formula & space group & functional & remark & result \\
\hline
AgVP2S6 & P2/c & r2SCAN+rVV10 & - & pressure derivative of the band gap -72.2 meV/GPa; theoretical hydrostatic deformation potential of the gap (dE_g/dlnV) 1.86 eV; theoretical derivative of the smallest direct gap with respect to ln V 1.53 eV; d ln M/d ln V 0.31; B 25.7 GPa \\
NiAl2Se4 & R-3m & r2SCAN+rVV10 & - & pressure derivative of the band gap -28.0 meV/GPa; theoretical hydrostatic deformation potential of the gap (dE_g/dlnV) 1.01 eV; theoretical derivative of the smallest direct gap with respect to ln V 1.04 eV; d ln M/d ln V 0.14; B 35.9 GPa \\
Cu2Ge3O8 & C2/m, monoclinic & r²SCAN & - & pressure derivative of the band gap -8.1 meV/GPa; theoretical hydrostatic deformation potential of the gap (dE_g/dlnV) 1.27 eV; theoretical derivative of the smallest direct gap with respect to ln V 1.22 eV; d ln M/d ln V 0.03; B 157 GPa \\
Ca3Si2As4 & P21/c, monoclinic & r²SCAN & - & pressure derivative of the band gap -45.6 meV/GPa; theoretical hydrostatic deformation potential of the gap (dE_g/dlnV) 2.48 eV; theoretical derivative of the smallest direct gap with respect to ln V 2.44 eV; B 54.3 GPa \\
Mg2Co3O8 & P63mc, hexagonal & r2SCAN+U & - & pressure derivative of the band gap -5.2 meV/GPa; theoretical hydrostatic deformation potential of the gap (dE_g/dlnV) 0.84 eV; theoretical derivative of the smallest direct gap with respect to ln V 0.84 eV; d ln M/d ln V 0.57; B 160 GPa \\
BaAgMgF6 & C2/m, monoclinic & r²SCAN & - & pressure derivative of the band gap -8.6 meV/GPa; theoretical hydrostatic deformation potential of the gap (dE_g/dlnV) 0.43 eV; theoretical derivative of the smallest direct gap with respect to ln V 0.62 eV; d ln M/d ln V -0.05; B 49.9 GPa \\
CaMg5Bi4 & P-3m1, trigonal & r2SCAN+rVV10 & - & pressure derivative of the band gap 12.3 meV/GPa; theoretical hydrostatic deformation potential of the gap (dE_g/dlnV) -0.51 eV; theoretical derivative of the smallest direct gap with respect to ln V -3.94 eV; B 41.1 GPa \\
Mg2PSe & Cmmm & r²SCAN & - & pressure derivative of the band gap 33.1 meV/GPa; theoretical hydrostatic deformation potential of the gap (dE_g/dlnV) -1.95 eV; theoretical derivative of the smallest direct gap with respect to ln V -1.82 eV; B 58.8 GPa \\
Cr(BF4)2 & C2/m, monoclinic & r2SCAN+U+rVV10 & - & pressure derivative of the band gap -11.2 meV/GPa; theoretical hydrostatic deformation potential of the gap (dE_g/dlnV) 0.18 eV; theoretical derivative of the smallest direct gap with respect to ln V 0.18 eV; d ln M/d ln V 0.01; B 16.0 GPa \\
LiBeSb & P63mc, hexagonal & r²SCAN & - & pressure derivative of the band gap -15.1 meV/GPa; theoretical hydrostatic deformation potential of the gap (dE_g/dlnV) 0.88 eV; theoretical derivative of the smallest direct gap with respect to ln V 1.91 eV; B 58.1 GPa \\
praseodymium aluminium borate & C2/c, monoclinic & r²SCAN & 4f levels left out & pressure derivative of the band gap 6.2 meV/GPa; theoretical hydrostatic deformation potential of the gap (dE_g/dlnV) -1.16 eV; theoretical derivative of the smallest direct gap with respect to ln V -1.16 eV; B 187 GPa \\
Ba2Ca2SbAsO & I4mm, tetragonal & r2SCAN+rVV10 & - & pressure derivative of the band gap -57.9 meV/GPa; theoretical hydrostatic deformation potential of the gap (dE_g/dlnV) 2.75 eV; theoretical derivative of the smallest direct gap with respect to ln V 2.75 eV; B 47.4 GPa \\